one Ga atom on free-standing monolayer 1H-MoSe2 with two neighbouring empty Se columns, at the transition state for passing through / r2SCAN+rVV10 / vertical distance from the sheet midplane: 0.00 angstrom / Bader charge of Ga: 0.32 e / site-projected moment of Ga (Hirshfeld scheme): 0.08 Bohr magnetons / net magnetic moment (spin): 1 Bohr magnetons / d_min(Ga–Mo): 2.38 angstrom / energy required to deform the sheet: 0.52 eV
transition state 2 of the aqueous Si(OH)3-NHSiH3 + HF reaction (Si-N cleavage, silicon nitride cluster model), 3 further explicit waters, etchant at 1 mol/L, associative path; at this point: Si-N breaks / ωB97M-V/SMD//B3LYP-D4 / Wiberg bond index (WBI) for the Si-N bond to the departing group: 0.21 / charge of the central Si in Knizia's intrinsic atomic orbital scheme: 1.93 e / partial charge on the leaving nitrogen from intrinsic atomic orbital analysis: -0.97 e
anatase TiO2 supercell of 8 formula units with 4 Sc and 4 Sb substituting for Ti, lowest-energy configuration in the search, zero-stress geometry, symmetry I-4m2 / HSE06 on r2SCAN+rVV10 geometries (remark: not checked against measurements) / calculated Eg: 4.6 eV
NiAl (Pm-3m), Ge on Ni's site / r2SCAN meta-GGA / Bader charge on Ge: -1.63 e / local magnetic moment on Ge: 0.0 Bohr magnetons / V_rel: 7.5 Å³ / d_min(Ge-Al): 2.59 angstrom / d_min(Ge-Ni): 2.85 angstrom
RhSi (Pnma), W on Rh's site / r2SCAN + defect scattering theory (remark: not checked against measurements; only the initial slope, as a whole at.% may add far less) / average residual resistivity per at.% over crystal directions, dilute limit: 263 μΩ cm per at.% / a-axis residual resistivity per atomic percent in the dilute limit: 604 μΩ cm per at.% / dρ_0,b/dc (c → 0): 50.1 μΩ cm per at.% / out-of-plane (c-axis) residual resistivity per at.%, dilute limit: 134 μΩ cm per at.%
alpha-quartz SiO2 (P3221), Pd-on-Si substitution, global-minimum configuration found for each charge state / HSE06 hybrid DFT (remark: the supercell may bias an open shell's anisotropy; not checked against measurements) / formation energy relative to the unstrained crystal at -1.5% hydrostatic volume strain, charge -1, Fermi energy at the valence band edge: 62 meV / formation energy relative to the unstrained crystal at +1.5% hydrostatic volume strain, charge -1, Fermi energy at the valence band edge: -66 meV / E_form(ε_biax = -2%) − E_form(ε_biax = 0), (001) plane, q = -1, EF = EV: 157 meV / E_form(ε_biax = +2%) − E_form(ε_biax = 0), (001) plane, q = -1, EF = EV: -124 meV / strain-induced shift in formation energy for the lowest-energy defect orientation, uniaxial stress along [100], -1% strain, q = -1, EF = E_VBM: 17 meV / strain-induced shift in formation energy for the lowest-energy defect orientation, uniaxial stress along [100], +1% strain, q = -1, EF = E_VBM: -63 meV
H2 adsorbed on ethylbenzene-precovered Ru(0001) (1.9 PhEt/nm²), 1.59 nm² cell, PhEt: ethylbenzene / optB88-vdW//rev-vdW-DF2 (remark: the same calculation in rev-vdW-DF2 missed its lab check on clean surfaces; an adsorbed state may be short-lived) / binding energy to the surface (negative if bound): -0.33 eV
fluorinated monoclinic HfO2(-111), with 18.3 F per nm², one impact of a neutral 5 eV F atom, incident along the normal, on a line that passes 1.14 Å from F 1.0 Å above the top and 1.30 Å from Hf 0.5 Å below the top, slab at 0 K, depths below the host's highest atom, negative above it / r2SCAN molecular dynamics (remark: the total energy wasn't well conserved; one trajectory, not a mean) / ΔE_pot at 58.3 fs: 1.94 eV / ΔE_pot at 100.3 fs: 2.66 eV / ΔE_pot at 139.3 fs: 2.45 eV / ΔE_pot at 169.3 fs: 1.81 eV / ΔE_pot at 211.3 fs: 1.71 eV
Al (Fm-3m), randomly placed P atoms on Al sites, 2.9 per 100 lattice sites / GGA-PBEsol / shortest P–P distance: 3.17 angstrom / minimum P–Al nearest-neighbor distance: 2.48 angstrom / shortest Al–Al distance: 2.73 angstrom
[Ni(NH3)3(H2O)3]²⁺ in aqueous solution, octahedral triplet, two unpaired electrons / ωB97M-V/SMD//B3LYP-D4 with no outer waters / Ni–NH3 Wiberg bond index: 0.23 / WBI(Ni–OH₂): 0.13
low-density non-crystalline InGaZnO4 (mass density 5.24 g/cm³), In atom (bonded to 5 O; 3.05 Å from the defect) at interstitial H (charge -1; as a hydroxyl; nearest metals Zn at 2.3 Å, Zn at 2.6 Å, In at 2.9 Å, In at 3.0 Å and In at 3.3 Å) / r2SCAN meta-GGA (remark: not checked against measurements; a learned potential made the glass; metals trap two of the electrons, and in HSE06 such forms are almost never as stable as charge +1; without the cell's charged background, about 0.2 eV higher per unit of positive charge; with the core hole its sign may differ) / initial-state chemical shift of the In 1s binding energy from its mean in the defect-free film: -0.22 eV / initial-state contribution to the In 1s binding energy shift, referenced to the same atom with no defect present: 0.17 eV
O-transfer step from adsorbed MoOBr2 to the Mo(111) surface, MoOBr2* → MoBr2* + O* / r2SCAN+rVV10//rev-vdW-DF2 (remark: this method puts whole depositions too far uphill) / reaction energy with each species adsorbed separately: -0.01 eV